When Ni1 Si1 V1 (space group F-43m) is calculated with DFT-PBEsol, the density of states within about 0.2 eV of the Fermi level is 1.324 states/eV per atom, the mean Fermi velocity is 1.445 10⁵ m/s, the spin polarisation near the Fermi level is 77.69 %, the shear modulus (Hill average) is 80.47 GPa, the Young's modulus (Hill average) is 210.8 GPa and the elastic constant C11 is 270.7 GPa.